{"compound": "TaNb2WS8", "space_group": "Imm2", "system": "neutral niobium-site vacancy, 24-atom cell", "method": "LDA", "DOS near E_F (about ±0.4 eV) [states/eV per atom]": 0.487}
{"compound": "La2Pt3Zn4In", "space_group": "P-4m2", "system": "neutral indium on the zinc site (site 2 of 3), 30-atom cell", "method": "HSE06", "DOS near E_F (about ±0.4 eV) [states/eV per atom]": 0.469}
{"compound": "Au14CuGe", "space_group": "Amm2", "method": "rev-vdW-DF2", "DOS near E_F (about ±0.4 eV) [states/eV per atom]": 0.325}
{"compound": "L12 CrNi3", "space_group": "Pm-3m", "system": "neutral O interstitial, 32-atom cell", "method": "HSE06", "DOS near E_F (about ±0.4 eV) [states/eV per atom]": 0.403, "spin polarization ratio near the Fermi energy [%]": 80.05, "total magnetic moment per cell [μ_B]": 24.21, "highest spin moment of any atom [μ_B]": 3.303}
{"compound": "Sr2Pt3AuGe4", "space_group": "P-4m2", "method": "HSE06", "DOS near E_F (about ±0.4 eV) [states/eV per atom]": 0.346}
{"compound": "BaPd2GeAs", "space_group": "I4/mmm", "system": "neutral germanium on the arsenic site, 30-atom cell", "method": "HISS", "DOS near E_F (about ±0.4 eV) [states/eV per atom]": 0.310}
{"compound": "CaNi4O8", "space_group": "R-3m", "system": "Au substituting for Ni (site 1 of 2), 1 in 8", "method": "r2SCAN", "DOS near E_F (about ±0.4 eV) [states/eV per atom]": 0.225, "spin polarization ratio near the Fermi energy [%]": 31.68, "total magnetic moment per cell [μ_B]": 4.975, "highest spin moment of any atom [μ_B]": 1.646}
{"compound": "Sc5HfN6", "space_group": "C2/m", "method": "PBEsol", "DOS near E_F (about ±0.4 eV) [states/eV per atom]": 0.123}
{"compound": "Cu3AsSe4", "space_group": "I-42m", "method": "AM05", "DOS near E_F (about ±0.4 eV) [states/eV per atom]": 0.385}
{"compound": "MoRu3Si2", "space_group": "P4/mmm", "system": "platinum-for-ruthenium substitution (13-fold site), 1 in 12", "method": "AM05", "DOS near E_F (about ±0.4 eV) [states/eV per atom]": 0.402}
{"compound": "Hf2NiCu3Ga2", "space_group": "P3m1", "system": "neutral Cu-on-Ga antisite (next to 6 Cu), 32-atom cell", "method": "r2SCAN-L", "DOS near E_F (about ±0.4 eV) [states/eV per atom]": 0.477}
{"compound": "BaCa3Pd", "space_group": "Pm-3m", "system": "neutral calcium on the barium site, 35-atom cell", "method": "GAM", "DOS near E_F (about ±0.4 eV) [states/eV per atom]": 0.866}
{"compound": "BaPdP", "space_group": "P213", "system": "neutral phosphorus-site vacancy, 24-atom cell", "method": "HSE06", "DOS near E_F (about ±0.4 eV) [states/eV per atom]": 0.367}
{"compound": "Hf3S2SeTe3", "space_group": "P31m", "method": "rVV10", "DOS near E_F (about ±0.4 eV) [states/eV per atom]": 0.239}
{"compound": "Ca3Mg2Ga", "space_group": "C2/m", "system": "aluminum-for-gallium substitution, 1 in 6", "method": "HSE06", "DOS near E_F (about ±0.4 eV) [states/eV per atom]": 0.581}
{"compound": "Mn2FeAl", "space_group": "F-43m", "system": "neutral manganese on the iron site, 32-atom cell", "method": "r2SCAN+rVV10", "DOS near E_F (about ±0.4 eV) [states/eV per atom]": 0.824, "spin polarization ratio near the Fermi energy [%]": -49.42}